Calculated properties

1. hexagonal Y$_{5}$Ge$_{3}$ [P6$_{3}$/mcm]: r2SCAN meta-GGA average volume per atom 25.1 Å3/atom
2. Hg2SeTe [C2]: r2SCAN meta-GGA average volume per atom 32.5 Å3/atom
3. Sr2PtO2F2 [I4/mmm]: SevenNet-l3i5 (machine-learned potential) isotropic shear modulus μ (Hill approximation) 42.68 GPa, E$_{Hill}$ 111.3 GPa, stiffness matrix element C11 203.1 GPa, stiffness matrix element C12 114.8 GPa, stiffness matrix element C13 41.28 GPa, stiffness matrix element C33 115.9 GPa
4. rhombohedral Sc$_{3}$Ag$_{3}$VS$_{8}$ [R-3m]: GGA-PBEsol lowest Γ-point phonon frequency excluding acoustic modes (imaginary reported as negative) -32.44 cm-1